First-principles data

crystal  symmetry  functional  modulus of rigidity (G) [GPa]  E [GPa]
V3AsN  Cmcm, #63  r²SCAN  81  207